Computed values

4H-SiC, Hg at the Si position (Hg_Si), 4H polytype, charge -1, spin 1/2, on the hexagonal site of Si, about C1 symmetry, nucleus: C with 3 Si at 1.82 to 1.85 Å and 1 Hg at 2.17 Å, 3.51 Å from the atom with the most spin by HSE06 -> ¹³C hyperfine tensor eigenvalue with the smallest absolute value -1.60 MHz, intermediate-magnitude principal value of the ¹³C hyperfine tensor -2.02 MHz, largest-magnitude principal component of the carbon-13 HFC tensor 53.8 MHz, part of the ¹³C hyperfine constant a_iso due to core-electron spin polarization -21.7 MHz
diamond (C), Ge-Be pair (Ge_C–Be_C), charge -1, spin 1/2, about C3v symmetry, nucleus: C with 4 C at 1.53 to 1.55 Å, 4.95 Å from the atom with the most spin, mean of 3 alike by HSE06 -> ¹³C hyperfine tensor eigenvalue with the smallest absolute value 15.9 MHz, intermediate-magnitude principal value of the ¹³C hyperfine tensor 16.1 MHz, largest-magnitude principal component of the carbon-13 HFC tensor 21.8 MHz, part of the ¹³C hyperfine constant a_iso due to core-electron spin polarization -1.53 MHz